[r2SCAN ΔSCF on r2SCAN+rVV10 geometries] bare θ-TaN(0001), ending in Ta, Ru atom (bonded to 3 Ta of the surface) of reacted RuO4 (split into Ru (on Ta) and 4 × O (on Ta)), 1.12 nm⁻² coverage (remark: not checked against measurements; the surface is metastable, as it has a lower form; other products may be lower; less sure for a transition metal in a compound): Ru 3d5/2 BE shift from Ru with 4 bonded O neighbors in RuO4 vapor (WF of the adsorbate-free surface added) = -11.31 eV, ruthenium 3d5/2 chemical shift (initial-state part, relative to ruthenium bonded to 4 O in RuO4 vapour, after adding the work function of the surface without adsorbates) = -7.14 eV, final-state (FS) term of the Ru 3d5/2 CLS (ref. Ru bound to 4 O in RuO4 gas, adsorbate-free surface WF added) = -4.17 eV
[PBEsol ΔSCF on r2SCAN geometries] zinc blende ZnS (F-43m, no. 216), substitutional P impurity at the S site, charge +3, atom: Zn with 3 S at 2.20 to 2.61 Å and 1 P at 2.35 Å, 2.4 Å from the defect (remark: such values missed their lab check, which had only other elements): ΔBE(Zn 2p) vs. defect-free bulk = 1.41 eV
[PBEsol] AlN(10-10), with one NH2 on each top Al and one H on each top N, band of the Al-N stretch of NH2 bonded to Al (mixed with the motion of the slab's own bonds; the lower in wavenumber of 2 such; 5 modes per cell) at the reacting site before the step N-H* + MoO2Cl2 → N-MoO2Cl* + HCl, 0.9 nm² cell: harmonic freq. (intensity-weighted avg.) = 696 cm⁻¹
[r2SCAN+rVV10] one Pb atom on an unsupported 1H-MoS2 monolayer in which a single Mo is replaced with Nb, transition state for permeation through the layer: nearest-neighbor Pb–Nb distance = 2.98 angstrom, deformation energy of the sheet = 7.91 eV
[TASK on r2SCAN geometries] GaAlAs2:Si (P-4m2, [Si] = 6.8×10²⁰ cm⁻³, 6.25% of Ga sites), ordered alloy supercell, periodic charge-neutral doping, pristine r2SCAN lattice constants, SOC not included (remark: not checked against measurements; the sampled k-points may miss some valleys): height of the Fermi level above the conduction band bottom in the undoped crystal with the same free-electron density and a uniform neutralising background = 0.459 eV
[RPBE//r2SCAN+rVV10] otherwise clean GaAs(111)A-2×2, reaction PH3(g) + Cl* → PH2* + HCl(g) (exchange with a surface group; the molecule's H atom bonds to the surface group's Cl atom, and the rest of the molecule stays on the surface) at a surface Ga atom, a neighbouring As bears H, 1.66 nm² cell (remark: not checked against measurements): precursor-state adsorption energy before reaction (negative = bound) = -0.16 eV, overall reaction energy, from separated reactants to separated products = 1.19 eV, product-complex energy relative to the separated reactants (products adsorbed, not yet desorbed) = 1.20 eV, ΔE_des of the gaseous product = 0.00 eV
[HSE06 ΔSCF on r2SCAN+rVV10 geometries] bare monoclinic HfO2(-111), surface Hf atom (bonded to 6 O, and to N of the adsorbate; 0.9 Å below the adsorbate-free surface's top heavy atom) beside the adsorbed product of the step SiH2(NEt2)2 → SiH2(NEt2)* + NEt2*, coverage 0.76 per nm² (remark: its lab check passed, but had no case like this; the product may have lower forms; less sure for a transition metal in a compound): Hf 4f7/2 chemical shift referenced to the substrate's own Hf 4f7/2 line = 0.35 eV
[r2SCAN+rVV10] layered hexagonal phase of ZnO with indium on 12.5% of the cation sites and a compensating cation-vacancy concentration of 6.25% of those sites, constrained to stay flat, fully relaxed Zn39In6O48 supercell, one special quasi-random structure (remark: not checked against measurements): cell length a = 3.440 angstrom, c-axis length = 4.515 angstrom
[ωB97M-V/C-PCM//B3LYP-D4 with no outer waters] the aqueous equilibrium [MoO(OH)3(H2O)] + C2H2O4 ⇌ [MoO(C2O4)(OH)(H2O)2] + H2O, ligand, in any protonation state: oxalate (remark: not checked against measurements, and ωB97M-V/SMD's mean absolute error on binding constants is 9.3 log units): log_10 K (25 °C) = 7.9
[r2SCAN] amorphous indium gallium oxide with an atomic In:Ga ratio of 2:1, O atom (bonded to 3 In and 1 Ga; 3.01 Å from the defect) at an O vacancy (charge +2; the missing O was bonded to 1 In and 2 Ga; nearest metals Ga at 2.1 Å, In at 2.2 Å, Ga at 2.6 Å, Ga at 2.8 Å and In at 3.6 Å) (remark: such values missed their lab check; a learned potential made the glass; includes a lasting rearrangement of the glass): C_Q(¹⁷O) = -3.19 MHz, EFG asymmetry parameter η = 0.57
[HSE06 on r2SCAN geometries] amorphous InGaZnO_x (In/Ga/Zn molar ratio 1/1/2), H atom (neighbours Zn at 1.60 Å (which has 3 O), Zn at 1.75 Å (4 O); nearest O at 2.58 and 2.63 Å) at an O vacancy holding one H (charge -1; as H on metal; the missing O was bonded to 1 Ga and 2 Zn; nearest metals Zn at 1.6 Å, Ga at 1.7 Å, Zn at 2.1 Å, Zn at 3.2 Å and Ga at 3.3 Å) (remark: such values missed their lab check, which had only other elements; a learned potential made the glass; it may ionize in a larger cell; metals trap two of the electrons, and in HSE06 such forms are almost never as stable as charge +1): ²H quadrupole coupling constant C_Q = 0.080 MHz, EFG asymmetry parameter η = 0.20
[PBEsol] Zr at the Σ11 (332)[1-10] symmetric tilt grain boundary of fcc Cu, 1 solute atom per 1.20 nm² (remark: the same calculation in r2SCAN missed its lab check): segregation energy at the most stable site, relative to a substitutional site in bulk Cu (negative = favorable segregation) = -0.85 eV
[r2SCAN+rVV10] clean Mo(110), surface Mo atom (bonded to 10 Mo, and to O of the adsorbate; 0.1 Å above the adsorbate-free surface's top heavy atom; one of 2 alike) beside intact adsorbed HCHO, 0.89 nm⁻² coverage: d_min(Mo–Mo) = 2.67 angstrom, upper end of the Mo–Mo bond-length range = 3.18 angstrom, Mo(surface)-O(adsorbate) bond distance = 2.20 angstrom
[optB88-vdW//rev-vdW-DF2] reaction Cu(C2H5)* → Cu* + C2H5* on Al/Cu-terminated η2-CuAl(001) (axes b < c < a) (remark: this method puts whole depositions too far uphill): reaction energy E_rxn, non-interacting separate adsorbates = -0.05 eV
[LAK on r2SCAN geometries] amorphous In-Zn oxide (In:Zn = 1:3), O atom (neighbours Zn at 1.90 Å (which has 4 O), Zn at 2.01 Å (4 O), Zn at 2.02 Å (4 O), In at 2.08 Å (5 O); 2.39 Å from the defect) at an O vacancy (charge +2; the missing O was bonded to 2 In and 2 Zn; nearest metals Zn at 2.1 Å, Zn at 2.5 Å, In at 2.5 Å, Zn at 2.9 Å and In at 2.9 Å) (remark: such values missed their lab check; a learned potential made the glass; includes a lasting rearrangement of the glass): C_Q(¹⁷O) = -1.99 MHz, EFG asymmetry parameter η = 0.24
[HSE06 on r2SCAN geometries] BAs (F-43m, no. 216), Ge_B substitutional defect at a 90° Shockley partial with As core, Burgers vector 1/6⟨112⟩, line along ⟨110⟩, glide plane (111), core structure: glide set, with the double-period reconstruction, one defect per 13.5 Å of line (remark: not checked against measurements): equilibrium charge state q at the dislocation core for EF = E_VBM + 46% of Eg = -1 e, lowest-formation-energy charge state in the bulk crystal, EF − EV = 46% of Eg = 1 e
[LAK on r2SCAN geometries] amorphous In-Ga oxide (In:Ga = 1:2), In atom (bonded to 5 O; 3.82 Å from the defect) at an O vacancy holding one H (charge +1; as H on metal; the missing O was bonded to 3 In and 1 Ga; nearest metals Ga at 1.9 Å, In at 2.1 Å, In at 2.3 Å, In at 2.7 Å and In at 3.6 Å) (remark: such values missed their lab check, which had only other elements; a learned potential made the glass): ¹¹⁵In quadrupolar coupling constant C_Q = -64 MHz
[rev-vdW-DF2//r2SCAN+rVV10] rutile SnO2(110) fluorinated to a coverage of 9.3 F atoms/nm², reaction Sn* + 4 F* + HBr(g) → Sn vacancy + SnF3Br(g) + HF(g) at a top Sn atom (originally bonded to 5 O and 1 F), 1.29 nm² surface cell (remark: r2SCAN+rVV10 missed its lab check on which materials etch; sensitive to the slab's thickness): overall reaction energy per removed atom = 4.07 eV
[r2SCAN with HSE06 band edges] PbZrO3 (Pbam), interstitial Co, with the pure elements as reservoirs (remark: a lower state may be missing; not checked against measurements): formation energy with the Fermi level at midgap = 1.08 eV, defect charge state q (EF at midgap) = 2 e
[HSE06 on r2SCAN geometries] Ga2O3 (amorphous), O atom (bonded to 3 Ga at 1.89 to 1.92 Å) (the lower in coupling of 2 such), pristine, quenched model 8 (remark: such values missed their lab check; a learned potential made the glass): C_Q(¹⁷O) = 5.69 MHz
[PBE0-D3(BJ)/SMD//B3LYP-D4 with no outer waters] aqueous conversion of [MoO(C6H5O7)(H2O)2] (distorted octahedral, doublet, ligand bound by 1 alcohol O and 2 carboxyl O, protonated at carboxyl O) to [MoO(C6H6O7)(OH)(H2O)] (octahedral, doublet, ligand bound by 1 alcohol OH and 2 carboxyl O, protonated at carboxyl O and coordinated alcohol O), balanced by liquid water; ligand, in any protonation state: citrate (remark: not checked against measurements): ΔG⦵ at 25 °C = -3.4 kJ mol⁻¹
[HSE06-D3(BJ)//r2SCAN+rVV10 with a ωB97M-V cluster correction] silicon (100)-(2×1) with a single chlorine on each dimer atom, etch step (*O)2(*SiCl)SiCl + Cl(g) → (*O)(*SiCl)SiCl2 + *O• (Cl• breaking the Si-O back bond, from the Si side; O inserted in two of its back bonds), 1.18 nm² surface cell (remark: not checked against measurements; without the halogen atom's spin-orbit coupling): adsorption energy of the unreacted molecule (negative = exothermic) = -0.18 eV
[PBEsol (partly with r2SCAN force constants) + T-matrix] ZnO, substitutional S impurity at the O site, neutral charge state (remark: not checked against measurements): lowest phonon scattering resonance frequency (sharp or broad) from phase-shift analysis = 2.5 THz
[ωB97X-D3(BJ)] transition state for the gas-phase protolysis reaction TiBr2Cl2 + HCl → TiBrCl3 + HBr, on the S = 0 spin surface: absolute value of the imaginary frequency = 475 cm⁻¹, overall charge on the first reactant's atoms by Hirshfeld (stockholder) partitioning = -0.04 e